DFT-r2SCAN run on K (space group P63/mmc, hexagonal), (111)-oriented surface finished: work function = 2.3 eV [expt.: K (Im-3m): work function 2.2 eV (photoelectric)]
DFT-PBEsol run on Ta5VRe4 (space group P4/mmm, tetragonal), (105)-oriented surface finished: work function = 4.8 eV
DFT-r2SCAN run on Sc12Ti5N18 (space group P-1), (-223) surface finished: work function = 2.8 eV
DFT-r2SCAN run on Ti3Nb2C3N2 (space group P-3m1), (01-13) surface finished: work function = 3.9 eV
r2SCAN+rVV10 run on ScGeTe (space group P4/nmm), (001) surface finished: work function = 5.6 eV
DFT-r2SCAN run on IrAlSi6 (space group R-3m), (01-12) surface finished: work function = 4.6 eV
DFT-PBEsol run on wurtzite FeN (space group P63mc), (21-30) surface, no spin finished: work function = 4.8 eV
DFT-r2SCAN run on TaPt3 (space group Pmmn, orthorhombic), (201)-oriented surface finished: work function = 5.1 eV
DFT-r2SCAN run on Sc4Tc2AlSi (space group P4/mmm, tetragonal), (101)-oriented surface finished: work function = 3.6 eV
DFT-PBEsol run on MnBe3 (space group Pm-3m, cubic), (221)-oriented surface finished: work function = 4.8 eV
r2SCAN+rVV10 run on Th2SCl2 (space group R-3m, rhombohedral), (0001)-oriented surface finished: work function = 3.4 eV
DFT-r2SCAN run on YAlSi (space group P-6m2), (11-22) surface finished: work function = 4.0 eV
DFT-r2SCAN run on Ta5Ir3O (space group P63/mcm), (0001) surface finished: work function = 4.2 eV
r2SCAN+rVV10 run on Ta3C (space group Immm, orthorhombic), (010)-oriented surface finished: work function = 4.7 eV
DFT-r2SCAN run on Ti3TaO8 (space group P-4m2, tetragonal), (100)-oriented surface finished: work function = 3.8 eV
DFT-r2SCAN run on Sc4Zr2Tc3Al3 (space group P-3m1, trigonal), (10-13)-oriented surface finished: work function = 3.6 eV
DFT-PBEsol run on TaNiB2 (space group Pnma, orthorhombic), (210)-oriented surface, no spin finished: work function = 4.9 eV
DFT-r2SCAN run on Ca2LaGeN (space group P4/mbm, tetragonal), (101)-oriented surface finished: work function = 2.0 eV
DFT (LDA) run on CaPt2Be2 (space group I4/mmm, tetragonal), (116)-oriented surface finished: work function = 3.9 eV
r2SCAN+rVV10 run on La2BiTe3 (space group P-4m2, tetragonal), (001)-oriented surface finished: work function = 4.8 eV
DFT-r2SCAN run on TiNb2Cu (space group P4/nmm, tetragonal), (104)-oriented surface finished: work function = 4.4 eV
r2SCAN+rVV10 run on HgIn (space group R-3m), (01-12) surface finished: work function = 4.1 eV
DFT-r2SCAN run on tetragonal Mo2B, (112)-oriented surface finished: work function = 3.9 eV
DFT-r2SCAN run on Hf3BN2 (space group Immm), (010) surface finished: work function = 3.1 eV
DFT-r2SCAN run on CuAl2-type Ta2Ni, (111)-oriented surface, no spin finished: work function = 4.2 eV
DFT-r2SCAN run on Ca3MgO (space group Pm-3m, cubic), (210)-oriented surface finished: work function = 2.9 eV
r2SCAN+rVV10 run on HgGeSe (space group P21/m), (100) surface finished: work function = 4.3 eV
DFT-r2SCAN run on Zr5Mo (space group C2/m, monoclinic), (40-1)-oriented surface finished: work function = 3.4 eV
DFT-r2SCAN run on RbBa3O2 (space group Cmcm, orthorhombic), (010)-oriented surface finished: work function = 2.1 eV
DFT-r2SCAN run on Sc3AsSe2 (space group R-3m, rhombohedral), (01-12)-oriented surface finished: work function = 3.6 eV
r2SCAN+rVV10 run on TiTa2 (space group P-3m1, trigonal), (01-12)-oriented surface finished: work function = 4.2 eV
DFT-r2SCAN run on Y2Os3In (space group R-3m, rhombohedral), (0001)-oriented surface finished: work function = 3.2 eV